Relaxed structures from a DFT study of Cu on Zn's site at the S core of the 30° Shockley partial in ZnS (F-43m)

They can include metastable forms and reference structures, such as a clean host or a free molecule. Learned potentials proposed many of the starting structures, and made any amorphous part.

The defect in the dipole's cell (CuS288Zn287, charge +3), relaxed in r2SCAN:
576
Lattice="20.4859 -18.6917 0.9476 19.2474 18.6917 -1.1336 0 0 15.2456" pbc="T T T"
Zn 12.67 9.684 -0.46
Zn 25.892 9.752 -0.529
S 12.693 12.036 -0.46
S 25.895 12.077 -0.494
S 21.544 5.83 -0.361
Zn 17.102 6.578 -0.36
Zn 23.724 6.631 -0.423
S 17.094 8.916 -0.397
S 23.707 8.956 -0.443
Zn 19.293 9.703 -0.394
S 19.311 12.04 -0.377
Zn 14.911 12.799 -0.389
Zn 21.506 12.833 -0.406
Zn 21.605 3.504 -0.273
S 21.556 15.169 -0.341
Zn 17.18 15.935 -0.306
S 24.022 -0.4 -0.072
Zn 19.609 0.387 -0.06
Zn 26.152 0.442 -0.104
S 17.434 -0.402 -0.011
Cu 13.127 0.344 0.028
S 22.009 -3.503 0.1
Zn 17.581 -2.726 0.13
Zn 24.204 -2.738 0.119
S 15.396 -3.516 0.24
S 28.754 -3.441 0.222
Zn 15.455 -5.842 0.282
Zn 28.74 -5.824 0.308
Zn 11.051 -2.827 0.301
S 13.262 -6.634 0.432
Zn 8.844 -5.863 0.539
Zn 30.994 -2.774 0.541
S 8.857 -3.529 0.591
S 35.447 -3.546 0.625
Zn 9.021 0.417 0.599
Zn 4.499 -2.722 0.741
S 31.184 -0.397 0.81
S 37.789 -0.414 0.75
Zn 35.616 0.383 0.799
S 4.623 -0.386 0.877
Zn 2.436 0.409 0.923
S 35.753 2.714 0.983
S 9.333 2.673 1.112
Zn 4.82 3.53 1.076
Zn 31.469 3.6 1.114
S 31.444 5.899 1.184
Zn 7.106 6.626 1.22
Zn 29.255 0.628 1.316
S 29.253 2.875 1.348
Zn 11.605 3.387 1.39
S 11.557 5.751 1.411
Zn 27.017 6.687 1.354
S 27.012 8.999 1.366
Zn 24.802 12.858 1.422
S 24.849 5.86 1.479
Zn 13.768 6.549 1.487
Zn 20.42 6.6 1.542
S 13.772 8.898 1.454
S 20.405 8.933 1.51
Zn 15.981 9.68 1.504
Zn 22.596 9.729 1.467
S 16.005 12.024 1.517
S 22.611 12.063 1.49
Zn 18.211 12.811 1.531
S 16.085 2.692 1.609
S 22.73 2.718 1.639
Zn 18.284 3.475 1.638
Zn 24.883 3.543 1.558
S 18.226 5.809 1.552
S 18.262 15.15 1.594
Zn 20.464 15.952 1.571
S 20.741 -0.404 1.843
S 27.323 -0.381 1.831
Zn 16.232 0.368 1.845
Zn 22.905 0.397 1.821
S 23.094 -15.951 2.016
S 18.701 -3.516 2.03
S 25.358 -3.485 2.043
Zn 20.888 -2.734 1.999
S 14.034 -0.413 1.959
Zn 18.713 -15.177 2.054
S 18.766 -12.846 2.13
S 25.376 -12.829 2.104
Zn 20.971 -12.055 2.095
S 20.99 -9.72 2.124
Zn 23.194 -8.942 2.121
S 23.188 -6.601 2.095
Zn 18.763 -5.845 2.106
Zn 25.392 -5.837 2.127
Zn 14.284 -2.705 2.13
Zn 27.568 -2.749 2.09
Zn 14.412 -12.053 2.217
S 27.622 -9.721 2.18
Zn 16.597 -8.955 2.178
S 16.568 -6.629 2.172
S 29.852 -6.606 2.231
S 14.398 -9.738 2.264
Zn 29.838 -8.97 2.278
Zn 12.131 -5.803 2.312
S 12.056 -3.435 2.322
Zn 9.968 -8.935 2.391
S 9.948 -6.609 2.438
Zn 32.078 -5.879 2.388
S 32.117 -3.519 2.449
Zn 34.357 -2.77 2.534
Zn 7.811 -2.731 2.529
S 5.611 -3.498 2.624
S 8.064 -0.391 2.62
S 34.495 -0.422 2.696
Zn 5.811 0.403 2.74
Zn 32.362 0.428 2.738
Zn 38.882 0.391 2.667
S 1.329 -0.4 2.804
Zn 34.701 3.523 2.901
S 5.958 2.73 2.966
S 32.487 2.74 3.003
Zn 8.186 3.491 3.005
S 8.221 5.826 3.123
Zn 30.345 6.674 3.102
S 28.137 5.929 3.249
Zn 28.115 3.639 3.266
Zn 10.447 6.567 3.288
S 10.456 8.921 3.251
Zn 12.67 9.685 3.35
Zn 25.889 9.746 3.28
S 25.886 12.069 3.32
S 12.72 2.622 3.422
S 14.891 5.784 3.414
S 21.544 5.829 3.449
Zn 17.1 6.572 3.448
Zn 23.724 6.629 3.387
S 17.091 8.911 3.413
S 23.704 8.953 3.367
Zn 19.292 9.701 3.416
S 12.692 12.037 3.351
S 19.311 12.039 3.433
Zn 14.91 12.8 3.422
Zn 21.507 12.834 3.401
S 26.003 2.748 3.469
Zn 14.947 3.45 3.489
Zn 21.608 3.503 3.535
S 21.558 15.17 3.463
Zn 17.18 15.935 3.508
S 19.429 2.708 3.554
S 17.439 -0.411 3.736
S 24.022 -0.4 3.746
Zn 19.615 0.384 3.722
Zn 26.153 0.442 3.71
Zn 21.995 -15.166 3.923
S 22.009 -3.502 3.918
Zn 17.587 -2.734 3.922
Zn 24.205 -2.738 3.932
Zn 13.185 0.401 3.936
S 19.789 -15.968 3.954
S 22.065 -12.833 3.997
Zn 17.685 -12.06 4.045
Zn 24.271 -12.046 4.006
S 24.305 -9.707 4.03
Zn 19.888 -8.948 4.033
S 19.867 -6.614 4.016
S 26.527 -6.586 4.044
Zn 22.066 -5.841 3.997
S 15.403 -3.538 4.003
S 28.754 -3.441 4.032
S 15.479 -12.845 4.116
S 17.686 -9.73 4.082
Zn 26.515 -8.939 4.078
Zn 15.462 -5.866 4.076
Zn 28.74 -5.824 4.119
Zn 13.286 -8.966 4.164
S 13.262 -6.642 4.169
S 11.075 -9.705 4.282
Zn 11.024 -2.891 4.344
Zn 8.834 -5.884 4.36
S 8.825 -3.551 4.442
S 35.447 -3.546 4.438
Zn 30.994 -2.774 4.352
Zn 4.501 -2.716 4.535
S 4.636 -0.378 4.616
S 31.185 -0.397 4.62
S 37.789 -0.415 4.569
Zn 8.88 0.442 4.645
Zn 35.615 0.381 4.615
Zn 2.442 0.409 4.696
S 35.754 2.71 4.795
S 9.289 2.714 4.949
Zn 4.828 3.528 4.866
Zn 31.471 3.606 4.925
S 31.444 5.905 4.995
Zn 7.109 6.619 5.022
S 10.988 -0.559 5.082
Zn 29.258 0.631 5.127
S 29.255 2.878 5.159
S 11.552 5.762 5.222
Zn 27.011 6.677 5.166
S 27.001 8.988 5.178
Zn 24.785 12.839 5.235
Zn 11.559 3.415 5.257
S 24.843 5.855 5.291
Zn 13.768 6.555 5.305
S 13.772 8.901 5.264
S 20.403 8.933 5.321
Zn 15.983 9.682 5.315
Zn 22.594 9.723 5.278
S 16.008 12.026 5.328
S 22.597 12.053 5.302
Zn 18.214 12.814 5.342
S 16.117 2.7 5.421
Zn 18.313 3.493 5.446
Zn 24.878 3.538 5.37
S 18.231 5.819 5.363
Zn 20.427 6.603 5.352
S 18.271 15.154 5.405
Zn 20.475 15.959 5.381
S 22.724 2.716 5.452
S 27.328 -0.38 5.642
Zn 22.887 0.392 5.633
S 20.714 -0.4 5.657
Zn 16.445 0.395 5.659
S 23.1 -15.952 5.819
S 18.684 -3.508 5.843
Zn 20.878 -2.731 5.81
S 14.298 -0.455 5.773
Zn 18.713 -15.179 5.868
S 18.768 -12.848 5.942
S 25.378 -12.831 5.906
Zn 20.971 -12.057 5.908
S 20.992 -9.722 5.936
Zn 23.195 -8.943 5.934
S 23.191 -6.602 5.907
Zn 18.754 -5.841 5.919
Zn 25.394 -5.837 5.939
S 25.361 -3.484 5.855
Zn 14.362 -2.789 5.929
Zn 27.57 -2.748 5.901
Zn 14.407 -12.031 6.029
S 27.622 -9.727 5.989
Zn 16.588 -8.947 5.992
S 16.554 -6.617 5.99
S 29.851 -6.609 6.043
S 14.381 -9.71 6.077
Zn 29.837 -8.972 6.09
Zn 12.178 -6.001 6.117
S 12.217 -3.69 6.124
Zn 9.957 -8.964 6.203
S 9.948 -6.643 6.249
Zn 32.077 -5.881 6.2
S 32.115 -3.52 6.26
Zn 34.355 -2.771 6.346
S 5.553 -3.522 6.438
Zn 7.729 -2.75 6.351
S 7.744 -0.405 6.472
S 34.491 -0.423 6.508
Zn 32.359 0.429 6.549
Zn 38.905 0.387 6.477
S 1.364 -0.393 6.612
Zn 5.601 0.448 6.572
Zn 34.7 3.523 6.709
S 32.485 2.74 6.813
S 5.92 2.755 6.787
Zn 8.156 3.514 6.841
S 8.213 5.839 6.944
Zn 30.346 6.674 6.917
Zn 28.116 3.639 7.077
S 28.138 5.929 7.061
Zn 10.444 6.566 7.11
S 10.455 8.92 7.063
Zn 25.891 9.75 7.095
S 25.891 12.075 7.129
S 11.05 -0.575 7.2
S 12.768 2.665 7.211
S 14.902 5.803 7.225
Zn 23.724 6.63 7.2
S 17.093 8.918 7.226
S 23.706 8.955 7.18
Zn 12.67 9.684 7.163
Zn 19.294 9.704 7.229
S 12.692 12.036 7.163
S 19.31 12.04 7.246
Zn 14.911 12.799 7.233
Zn 21.505 12.833 7.216
S 26.004 2.748 7.279
Zn 14.982 3.477 7.303
S 21.543 5.83 7.262
Zn 17.111 6.583 7.263
S 21.553 15.169 7.281
Zn 17.18 15.935 7.316
S 19.426 2.709 7.372
Zn 21.608 3.503 7.35
Zn 26.153 0.442 7.518
S 17.438 -0.405 7.617
S 24.022 -0.401 7.551
Zn 13.184 0.407 7.598
Zn 19.621 0.387 7.565
Zn 22.002 -15.169 7.732
S 22.01 -3.503 7.723
Zn 24.205 -2.738 7.742
S 19.795 -15.97 7.765
S 22.068 -12.836 7.808
Zn 24.276 -12.053 7.816
S 24.306 -9.712 7.841
Zn 19.888 -8.949 7.842
S 19.868 -6.615 7.821
Zn 22.067 -5.841 7.806
S 28.754 -3.441 7.844
Zn 17.595 -2.733 7.754
S 15.478 -12.846 7.92
Zn 17.684 -12.061 7.854
S 17.686 -9.732 7.887
Zn 26.515 -8.941 7.887
S 26.527 -6.587 7.855
Zn 15.459 -5.856 7.908
Zn 28.739 -5.823 7.93
S 15.404 -3.521 7.867
Zn 11.048 -2.9 7.941
Zn 13.288 -8.961 8.009
S 11.077 -9.704 8.098
S 13.262 -6.635 8.054
Zn 8.839 -5.874 8.163
S 8.847 -3.535 8.216
S 35.447 -3.547 8.248
Zn 30.994 -2.774 8.164
Zn 8.922 0.449 8.263
Zn 4.495 -2.722 8.364
S 31.185 -0.397 8.433
S 37.789 -0.414 8.372
Zn 35.616 0.383 8.422
S 4.621 -0.385 8.497
Zn 2.432 0.409 8.544
S 35.753 2.713 8.605
S 9.329 2.682 8.737
Zn 4.817 3.531 8.7
Zn 31.469 3.6 8.737
S 31.444 5.899 8.806
Zn 7.102 6.629 8.845
Zn 29.255 0.628 8.938
S 29.253 2.875 8.971
S 11.557 5.749 9.033
Zn 27.017 6.686 8.977
S 27.011 8.998 8.989
Zn 24.798 12.855 9.048
Zn 11.592 3.397 9.074
S 24.848 5.86 9.102
Zn 13.769 6.551 9.123
S 13.771 8.898 9.077
S 20.403 8.932 9.133
Zn 15.981 9.68 9.129
Zn 22.595 9.728 9.09
S 16.004 12.024 9.14
S 22.608 12.061 9.113
S 16.089 2.69 9.241
Zn 24.883 3.543 9.181
S 18.225 5.808 9.177
Zn 20.421 6.6 9.166
Zn 18.21 12.81 9.155
S 18.261 15.15 9.217
Zn 20.462 15.952 9.194
S 22.731 2.718 9.263
Zn 18.295 3.477 9.267
Zn 22.907 0.396 9.445
S 20.743 -0.405 9.468
S 27.323 -0.381 9.454
Zn 16.271 0.372 9.491
S 23.093 -15.951 9.638
Zn 20.892 -2.735 9.623
S 14.032 -0.405 9.607
Zn 18.713 -15.177 9.677
S 25.374 -12.829 9.726
Zn 20.971 -12.056 9.718
S 20.989 -9.72 9.747
Zn 23.194 -8.942 9.744
S 23.188 -6.601 9.718
Zn 18.765 -5.848 9.73
S 18.704 -3.517 9.655
S 25.358 -3.485 9.666
Zn 27.568 -2.749 9.713
S 18.766 -12.846 9.752
Zn 14.412 -12.053 9.84
S 27.621 -9.72 9.802
Zn 16.598 -8.957 9.803
S 16.57 -6.631 9.798
Zn 25.392 -5.837 9.75
Zn 14.283 -2.733 9.753
S 14.398 -9.738 9.888
Zn 29.837 -8.968 9.901
S 29.852 -6.606 9.853
Zn 12.133 -5.817 9.943
Zn 9.968 -8.939 10.014
Zn 32.078 -5.879 10.011
S 12.059 -3.442 9.956
S 9.948 -6.612 10.061
S 32.117 -3.519 10.072
S 5.603 -3.501 10.247
Zn 34.357 -2.77 10.157
Zn 7.802 -2.739 10.162
S 8.036 -0.396 10.26
S 34.495 -0.422 10.318
Zn 38.881 0.391 10.29
S 1.328 -0.4 10.427
Zn 5.787 0.406 10.372
Zn 32.362 0.428 10.36
Zn 34.701 3.523 10.524
S 5.955 2.732 10.589
S 32.487 2.74 10.626
Zn 8.181 3.497 10.648
S 8.22 5.831 10.745
Zn 30.345 6.674 10.726
Zn 28.116 3.638 10.889
S 28.137 5.929 10.872
Zn 10.446 6.569 10.919
S 10.455 8.923 10.871
Zn 25.888 9.744 10.904
S 25.884 12.066 10.943
S 14.889 5.78 11.04
Zn 23.724 6.628 11.01
S 17.09 8.909 11.037
S 23.704 8.952 10.99
Zn 12.67 9.686 10.975
Zn 19.291 9.7 11.04
S 12.692 12.037 10.974
Zn 14.91 12.8 11.046
Zn 21.505 12.833 11.026
S 12.714 2.619 11.054
S 26.003 2.748 11.092
Zn 14.944 3.444 11.133
S 21.543 5.829 11.072
Zn 17.098 6.57 11.076
S 19.31 12.038 11.056
S 21.555 15.169 11.086
Zn 17.18 15.935 11.131
S 19.43 2.708 11.181
Zn 21.609 3.503 11.159
Zn 19.617 0.385 11.348
Zn 26.154 0.442 11.334
S 17.442 -0.412 11.366
S 24.022 -0.4 11.37
Zn 21.993 -15.165 11.547
S 22.01 -3.503 11.543
Zn 17.584 -2.737 11.546
S 19.789 -15.968 11.577
S 22.065 -12.833 11.62
Zn 24.271 -12.045 11.63
S 19.867 -6.614 11.64
Zn 22.067 -5.841 11.621
S 15.4 -3.533 11.627
Zn 24.205 -2.738 11.556
Zn 13.115 0.395 11.648
S 15.479 -12.845 11.739
Zn 17.685 -12.06 11.668
S 17.686 -9.73 11.707
S 24.305 -9.707 11.653
Zn 19.888 -8.949 11.657
Zn 26.515 -8.939 11.702
S 26.527 -6.586 11.667
Zn 15.461 -5.859 11.702
Zn 28.74 -5.823 11.742
S 28.754 -3.441 11.655
Zn 13.287 -8.966 11.79
S 13.264 -6.643 11.798
S 11.076 -9.705 11.905
Zn 8.833 -5.888 11.987
Zn 11.014 -2.879 11.985
Zn 30.994 -2.774 11.975
S 8.82 -3.559 12.065
S 35.446 -3.546 12.061
Zn 4.498 -2.717 12.163
S 4.627 -0.379 12.246
S 31.185 -0.397 12.243
S 37.789 -0.415 12.192
Zn 35.615 0.381 12.238
Zn 2.436 0.41 12.322
Zn 8.876 0.452 12.279
S 35.754 2.71 12.418
Zn 4.826 3.529 12.493
Zn 31.471 3.606 12.548
S 9.295 2.72 12.571
S 31.444 5.905 12.618
S 10.961 -0.568 12.684
Zn 7.111 6.618 12.651
Zn 29.259 0.631 12.751
S 29.255 2.878 12.782
S 11.55 5.767 12.841
Zn 27.012 6.677 12.789
S 27.002 8.988 12.801
Zn 11.588 3.412 12.939
S 24.843 5.855 12.914
Zn 13.766 6.553 12.937
S 13.773 8.902 12.887
S 20.403 8.933 12.944
Zn 15.982 9.682 12.94
Zn 22.594 9.723 12.902
S 22.598 12.053 12.925
Zn 24.785 12.839 12.859
S 16.115 2.699 13.046
Zn 24.878 3.538 12.993
S 18.232 5.819 12.986
Zn 20.425 6.603 12.976
S 16.008 12.026 12.951
Zn 18.214 12.813 12.966
S 18.271 15.154 13.029
Zn 20.476 15.959 13.005
S 22.725 2.716 13.075
Zn 18.303 3.491 13.073
S 20.714 -0.4 13.281
S 27.328 -0.38 13.266
Zn 16.394 0.383 13.284
Zn 22.886 0.392 13.256
S 23.098 -15.951 13.442
Zn 20.874 -2.73 13.434
S 14.273 -0.433 13.428
Zn 18.713 -15.179 13.492
S 25.379 -12.83 13.529
Zn 20.972 -12.057 13.532
S 23.191 -6.602 13.531
Zn 18.752 -5.838 13.542
S 18.681 -3.506 13.466
S 25.361 -3.485 13.478
Zn 27.571 -2.748 13.524
S 18.768 -12.848 13.565
S 20.992 -9.722 13.559
S 27.623 -9.726 13.612
Zn 16.587 -8.944 13.615
Zn 23.196 -8.943 13.558
S 16.553 -6.615 13.613
Zn 25.394 -5.837 13.563
Zn 14.354 -2.732 13.552
Zn 14.408 -12.031 13.653
S 14.381 -9.711 13.701
Zn 29.838 -8.972 13.713
S 29.852 -6.608 13.665
Zn 12.177 -5.985 13.745
S 12.221 -3.681 13.749
Zn 9.958 -8.962 13.827
Zn 32.077 -5.88 13.823
S 9.95 -6.643 13.873
S 32.115 -3.52 13.883
Zn 34.355 -2.771 13.969
Zn 7.731 -2.745 13.977
S 5.555 -3.523 14.06
S 7.74 -0.406 14.096
S 34.491 -0.423 14.131
Zn 38.904 0.387 14.101
S 1.362 -0.393 14.238
Zn 5.606 0.449 14.2
Zn 32.359 0.429 14.171
Zn 34.7 3.522 14.332
S 32.486 2.74 14.436
S 5.921 2.757 14.409
Zn 8.163 3.506 14.468
Zn 30.346 6.675 14.54
S 8.216 5.836 14.568
Zn 28.116 3.639 14.7
S 28.138 5.929 14.684
Zn 10.449 6.565 14.733
S 10.456 8.922 14.686
S 11.101 -0.534 14.835
S 12.758 2.62 14.821
S 14.902 5.793 14.846
S 26.004 2.748 14.902
Zn 14.924 3.443 14.919
S 19.426 2.71 14.995
S 19.795 -15.97 15.388
Zn 22.002 -15.169 15.356
S 22.068 -12.836 15.431
Zn 24.277 -12.054 15.44
S 19.867 -6.614 15.444
Zn 22.066 -5.84 15.429
S 15.479 -12.846 15.543
Zn 17.684 -12.06 15.477
S 17.686 -9.731 15.51
S 24.307 -9.713 15.465
Zn 19.888 -8.948 15.465
Zn 26.516 -8.942 15.511
S 26.527 -6.588 15.478
Zn 13.287 -8.957 15.632
S 11.077 -9.704 15.722
